Computed values

We ran r2SCAN meta-GGA on tetragonal Hf2ZrSnO8 in #111 and found that its lattice parameter a is 5.087 angstrom, its lattice parameter c is 5.124 angstrom, its calculated density is 8.704 g/cm3 and its avg. NN distance rNN is 2.053 angstrom.
Experiment gives BeP2 (phase not stated) at ambient pressure a density of 2.49 g/cm³. When monoclinic BeP2 in #14 (at 2.5 GPa) is calculated with HSE06 hybrid DFT, the lattice parameter a is 8.099 angstrom, the b-axis length is 6.795 angstrom, the lattice parameter c is 6.986 angstrom, the calculated density is 2.511 g/cm3, the avg. NN distance rNN is 2.119 angstrom and the distance from beryllium to the closest atom in its first coordination shell is 2.102 angstrom.
We ran r2SCAN meta-GGA on tetragonal WCrO6 in #129 (at 15 GPa) and found that its lattice parameter a is 5.046 angstrom, its lattice parameter c is 7.658 angstrom, its calculated density is 5.653 g/cm3, its avg. NN distance rNN is 1.740 angstrom, its distance from oxygen to the closest atom in its first coordination shell is 1.613 angstrom and its longest O bond length in the first coordination shell is 1.829 angstrom.
We ran DFT (PBEsol) on orthorhombic V2Al5Fe in #65 (at 5 GPa) and found that its lattice parameter a is 5.255 angstrom, its b-axis length is 7.906 angstrom, its lattice parameter c is 5.259 angstrom, its calculated density is 4.449 g/cm3, its avg. NN distance rNN is 2.600 angstrom and its distance from aluminum to the closest atom in its first coordination shell is 2.574 angstrom.